Simulation summary

Q: What does r2SCAN give for B_C in CHfNZr [R3m, No. 160] (on 1 of 7 sublattice sites)?
A: The a-axis length is 3.269 Å, the lattice constant c is 16.05 Å, the mean dopant-site bond length (CN = 6) is 2.322 Å and the volume change per atom is 0.844 %.

Task: estimate the LDA result for a sheet of O1-NiO₂ [P3̄m1, No. 164] (thickness of 2 layers).
Answer: electron effective mass 0.91 mₑ

Q: What does vdW-DF-cx give for the (010) S₂Zr surface [P2₁/c, No. 14] (6.3 Å thin film) (remark: doubtful: it includes the strain energy of another functional's geometry)?
A: The E_surf is 1.25 J m⁻².

Q: What does PBEsol give for the (10-10) surface of CoAl [R-3m] (4.6 Å film)?
A: The E_surf is 1.76 J m⁻².